First-principles data

[SG4] Ba₂MgAsSb (1 0 0) (Cmc2₁), 9.5 Å film: ionization energy = 3.40 eV
[PBEsol] MnPd₈ (1 0 0) (I4/mmm), 8.2 Å film: mean distance to the nearest neighbour = 2.666 Å, distance between the film's outermost nuclei = 6.717 Å, shortest distance between two atoms = 2.639 Å
[r²SCAN] IrRhNi₂Al₄ (112̄0) (R3̄m), 4.2 Å film: density of states within about 0.2 eV of the Fermi level = 0.547 states/eV per atom
[vdW-DF-C09] HfPt₂Si₂ (I4/mmm) (remark: doubtful: it includes the strain energy of another functional's geometry): formation energy = -0.72 eV/atom
[r2SCAN+D3(BJ)] InGa₆As₇ (R3m), V_Ga (q = 0) center (site 1 of 6), 42-atom cell: net spin moment of the cell = 0.910 μB, largest spin moment on one atom = 0.177 μB
[r²SCAN] BaIrAs2 (Cmcm), (100) surface, 11.5 Å film: surface energy = 0.88 J/m2
[r²SCAN] FeSi₂ (iron disilicide) (P4/mmm), Co_Si center, 1 in 16: density of states within about 0.4 eV of the Fermi level = 0.302 states/eV per atom, spin polarisation near the Fermi level = -2.93 %, net spin moment of the cell = 1.248 μB, largest spin moment on one atom = 1.322 μB
[HSEsol] KAg₃CdC₆N₆ (P312): calculated widest gap near the Fermi level = 3.361 eV, calculated gap between filled and empty levels = 3.361 eV